First-principles data

The reaction O-Fe(iPr-amd)* + H2S → O-Fe(SH)* + HiPr-amd (co-reactant's ligand exchange; following O-H* + Fe(iPr-amd)2 → O-Fe(iPr-amd)* + HiPr-amd; the grafted Fe is bonded to one O and one OH of the surface; iPr-amd = N,N'-diisopropylacetamidinato) on α-cristobalite SiO2(101) surface with a single-silanol density of 4.9 nm⁻² (1.63 nm² cell) was studied in r2SCAN+rVV10 (remark: this method missed its lab check on barriers), where its ΔE‡ (from the adsorbed state) equals 0.24 eV, its TS energy vs. separated reactants equals -0.41 eV, its ΔE‡_rev (adsorbed products) equals 1.20 eV and its maximum uphill energy along the full pathway through desorption, from any state to any later one equals 1.88 eV.